At the rev-vdW-DF2 level, SiH3N(CH3)2 adsorbed on Si-terminated IrSi(011) (axes b < a < c) precovered with 3.8 N(CH3)2 per nm² (1.57 nm² of surface per periodic cell) (remark: the layer rearranges into a higher form than its reference, and a lower one may exist; it may split as it lands) shows a shortest adsorbate-to-substrate N–Si bond distance of 2.01 angstrom, an internal C-N bond length of the adsorbate of 1.49 angstrom, an internal N-Si bond length of the adsorbate of 1.83 angstrom and a longest Si-H bond length in the adsorbate of 1.50 angstrom.